Computed values

crystal	space group	theory	remark	result
NiMn4S5	No. 87	r2SCAN+rVV10	-	m_h* along the heaviest direction 0.48 m₀; energy separation between the highest and second-highest valence bands at the VBM k-point 0.01 eV; minimum energy separation to the next conduction band for states near the CBM 0.01 eV; smallest energy separation to the next band among states near the valence band maximum 0.01 eV
Zr2TiBr6	No. 8	DFT (r2SCAN)	or more	m_h* along the heaviest direction 50 m₀
B3AsP2	No. 160	DFT (r2SCAN)	-	m_h* along the heaviest direction 0.627 m₀; energy separation between the highest and second-highest valence bands at the VBM k-point 0.00 eV; n-type Fermi surface complexity factor N_v*K* 20.1
Ac2O2Te	I4/mmm	DFT (r2SCAN)	-	m_h* along the heaviest direction 2.95 m₀; energy separation between the highest and second-highest valence bands at the VBM k-point 0.88 eV; minimum energy separation to the next conduction band for states near the CBM 0.44 eV; smallest energy separation to the next band among states near the valence band maximum 0.00 eV; absolute CBM offset between spin channels 0.00 eV; abs(E_v↑ − E_v↓) 0.00 eV
MgMnSeS	No. 25	DFT (r2SCAN)	-	m_h* along the heaviest direction 7.64 m₀; energy separation between the highest and second-highest valence bands at the VBM k-point 0.49 eV; minimum energy separation to the next conduction band for states near the CBM 0.31 eV; smallest energy separation to the next band among states near the valence band maximum 0.24 eV
CsScCdPo3	No. 63	r2SCAN+rVV10	-	m_h* along the heaviest direction 2.33 m₀; energy separation between the highest and second-highest valence bands at the VBM k-point 0.12 eV; minimum energy separation to the next conduction band for states near the CBM 0.00 eV; smallest energy separation to the next band among states near the valence band maximum 0.07 eV
Ag5VS4Cl2	No. 38	r2SCAN+rVV10	-	m_h* along the heaviest direction 2.42 m₀; energy separation between the highest and second-highest valence bands at the VBM k-point 0.27 eV; minimum energy separation to the next conduction band for states near the CBM 0.19 eV; smallest energy separation to the next band among states near the valence band maximum 0.09 eV; heavier-carrier mean m* 0.71 m₀; contrast in directionality between electrons and holes 3.1
RhI2Cl	No. 36	r2SCAN+rVV10	-	m_h* along the heaviest direction 2.80 m₀; energy separation between the highest and second-highest valence bands at the VBM k-point 0.22 eV; minimum energy separation to the next conduction band for states near the CBM 0.07 eV; smallest energy separation to the next band among states near the valence band maximum 0.00 eV; electron effective mass along the lightest in-plane direction 1.26 m₀; in-plane electron mass anisotropy m*_max/m*_min 2.5
Li4Mn2CuAs3	No. 194	DFT (r2SCAN)	or more	m_h* along the heaviest direction 50 m₀
Tl5SbO5	No. 36	DFT (r2SCAN)	-	m_h* along the heaviest direction 3.38 m₀; energy separation between the highest and second-highest valence bands at the VBM k-point 0.32 eV; minimum energy separation to the next conduction band for states near the CBM 0.04 eV; smallest energy separation to the next band among states near the valence band maximum 0.00 eV; absolute CBM offset between spin channels 0.00 eV; abs(E_v↑ − E_v↓) 0.00 eV
Sr4PbO5	No. 87	DFT (r2SCAN)	-	m_h* along the heaviest direction 13.753 m₀; energy separation between the highest and second-highest valence bands at the VBM k-point 1.64 eV
Lu3GaO6	No. 148	DFT (r2SCAN)	-	m_h* along the heaviest direction 3.75 m₀; energy separation between the highest and second-highest valence bands at the VBM k-point 0.21 eV; minimum energy separation to the next conduction band for states near the CBM 1.14 eV; smallest energy separation to the next band among states near the valence band maximum 0.00 eV; absolute CBM offset between spin channels 0.00 eV; abs(E_v↑ − E_v↓) 0.00 eV
KAcSiSe4	No. 4	r2SCAN+rVV10	or more	m_h* along the heaviest direction 50 m₀
Y2In4O9	No. 165	DFT (r2SCAN)	-	m_h* along the heaviest direction 12.23 m₀; energy separation between the highest and second-highest valence bands at the VBM k-point 0.05 eV; minimum energy separation to the next conduction band for states near the CBM 0.71 eV; smallest energy separation to the next band among states near the valence band maximum 0.00 eV; absolute CBM offset between spin channels 0.00 eV; abs(E_v↑ − E_v↓) 0.00 eV
TlCrS2	No. 160	DFT (r2SCAN)	-	m_h* along the heaviest direction 1.52 m₀; energy separation between the highest and second-highest valence bands at the VBM k-point 0.83 eV; minimum energy separation to the next conduction band for states near the CBM 1.37 eV; smallest energy separation to the next band among states near the valence band maximum 0.70 eV
AgBiSCl2	No. 63	DFT (r2SCAN)	-	m_h* along the heaviest direction 3.418 m₀; energy separation between the highest and second-highest valence bands at the VBM k-point 0.46 eV; m*_max (electrons and holes, all directions) 4.30 m₀; heavier of the conduction- and valence-band DOS masses 1.60 m₀
KTl(SeH)2	No. 87	DFT (r2SCAN)	-	m_h* along the heaviest direction 1.29 m₀; energy separation between the highest and second-highest valence bands at the VBM k-point 0.18 eV; minimum energy separation to the next conduction band for states near the CBM 0.64 eV; smallest energy separation to the next band among states near the valence band maximum 0.14 eV; absolute CBM offset between spin channels 0.00 eV; abs(E_v↑ − E_v↓) 0.00 eV
PtRhSe2I2	No. 10	r2SCAN+rVV10	-	m_h* along the heaviest direction 7.81 m₀; energy separation between the highest and second-highest valence bands at the VBM k-point 0.49 eV; minimum energy separation to the next conduction band for states near the CBM 0.73 eV; smallest energy separation to the next band among states near the valence band maximum 0.25 eV; electron effective mass along the lightest in-plane direction 0.44 m₀; in-plane electron mass anisotropy m*_max/m*_min 2.3
SbSeI	P3m1	r2SCAN+rVV10	-	m_h* along the heaviest direction 0.95 m₀; energy separation between the highest and second-highest valence bands at the VBM k-point 1.07 eV; minimum energy separation to the next conduction band for states near the CBM 0.52 eV; smallest energy separation to the next band among states near the valence band maximum 0.93 eV; heavier-carrier mean m* 0.99 m₀
Tl3SbO4	P63	DFT (r2SCAN)	-	m_h* along the heaviest direction 3.43 m₀; energy separation between the highest and second-highest valence bands at the VBM k-point 0.11 eV; minimum energy separation to the next conduction band for states near the CBM 0.50 eV; smallest energy separation to the next band among states near the valence band maximum 0.03 eV; absolute CBM offset between spin channels 0.00 eV; abs(E_v↑ − E_v↓) 0.00 eV
RbHg2AsBr2	No. 115	DFT (r2SCAN)	or more	m_h* along the heaviest direction 50 m₀
InBr	No. 63	r2SCAN+rVV10	-	m_h* along the heaviest direction 1.01 m₀; energy separation between the highest and second-highest valence bands at the VBM k-point 1.68 eV; minimum energy separation to the next conduction band for states near the CBM 1.27 eV; smallest energy separation to the next band among states near the valence band maximum 1.46 eV
LiBa2AgAs2	No. 187	r2SCAN+rVV10	-	m_h* along the heaviest direction 1.15 m₀; energy separation between the highest and second-highest valence bands at the VBM k-point 0.00 eV; minimum energy separation to the next conduction band for states near the CBM 0.14 eV; smallest energy separation to the next band among states near the valence band maximum 0.00 eV; heavier-carrier mean m* 0.42 m₀; contrast in directionality between electrons and holes 1.5
AgInTe2	No. 122	r2SCAN+rVV10	-	m_h* along the heaviest direction 0.52 m₀; energy separation between the highest and second-highest valence bands at the VBM k-point 0.09 eV; minimum energy separation to the next conduction band for states near the CBM 1.49 eV; smallest energy separation to the next band among states near the valence band maximum 0.03 eV; absolute CBM offset between spin channels 0.00 eV; abs(E_v↑ − E_v↓) 0.00 eV
SrMg2N2	No. 164	DFT (r2SCAN)	-	m_h* along the heaviest direction 1.35 m₀; energy separation between the highest and second-highest valence bands at the VBM k-point 0.01 eV; minimum energy separation to the next conduction band for states near the CBM 2.13 eV; smallest energy separation to the next band among states near the valence band maximum 0.00 eV; absolute CBM offset between spin channels 0.00 eV; abs(E_v↑ − E_v↓) 0.00 eV
Li3MgZn2Sb3	No. 44	DFT (r2SCAN)	-	m_h* along the heaviest direction 0.34 m₀; energy separation between the highest and second-highest valence bands at the VBM k-point 0.01 eV; minimum energy separation to the next conduction band for states near the CBM 0.09 eV; smallest energy separation to the next band among states near the valence band maximum 0.00 eV; maximum electron or hole effective mass over all directions (r2SCAN) 0.36 m₀
CsHgCl3	No. 140	r2SCAN+rVV10	-	m_h* along the heaviest direction 0.91 m₀; energy separation between the highest and second-highest valence bands at the VBM k-point 1.27 eV; minimum energy separation to the next conduction band for states near the CBM 4.23 eV; smallest energy separation to the next band among states near the valence band maximum 0.99 eV; m*_max (electrons and holes, all directions) 0.91 m₀; heavier of the conduction- and valence-band DOS masses 0.86 m₀
Ac2Th2O6Te	I4/mmm	DFT (r2SCAN)	or more	m_h* along the heaviest direction 50 m₀
Sr2CaH6	No. 164	r2SCAN+rVV10	-	m_h* along the heaviest direction 0.37 m₀; energy separation between the highest and second-highest valence bands at the VBM k-point 1.80 eV; minimum energy separation to the next conduction band for states near the CBM 1.39 eV; smallest energy separation to the next band among states near the valence band maximum 1.60 eV
Bi2WO6	No. 42	a calculation of effective masses (r2SCAN on HSE06's structure, without spin-orbit coupling)	-	m_h* along the heaviest direction 14.6 m₀; energy separation between the highest and second-highest valence bands at the VBM k-point 0.19 eV; minimum energy separation to the next conduction band for states near the CBM 0.61 eV; smallest energy separation to the next band among states near the valence band maximum 0.06 eV
Mn4SeS3	P4/mmm	r2SCAN+rVV10	-	m_h* along the heaviest direction 1.86 m₀; energy separation between the highest and second-highest valence bands at the VBM k-point 0.10 eV; minimum energy separation to the next conduction band for states near the CBM 0.00 eV; smallest energy separation to the next band among states near the valence band maximum 0.04 eV
RbY2CuS4	No. 63	r2SCAN+rVV10	-	m_h* along the heaviest direction 4.87 m₀; energy separation between the highest and second-highest valence bands at the VBM k-point 0.13 eV; minimum energy separation to the next conduction band for states near the CBM 0.00 eV; smallest energy separation to the next band among states near the valence band maximum 0.06 eV; heavier-carrier mean m* 0.99 m₀; contrast in directionality between electrons and holes 7.0